[PBEsol on HSE06 geometries] 4H-silicon carbide, complex formed by an interstitial oxygen atom and carbon-site oxygen, 4H polytype, charge +1, spin 1/2, on the hexagonal site of C, about Cs symmetry, nucleus: C with 4 Si at 1.87 to 1.89 Å, 4.68 Å from the atom with the most spin (remark: this charge is never the stable one): ¹³C isotropic hyperfine parameter a_iso = 18.9 MHz, ¹³C anisotropic hyperfine parameter b (A∥ = a + 2b) = 1.73 MHz, Voronoi atomic spin population ρ = 0.019 electrons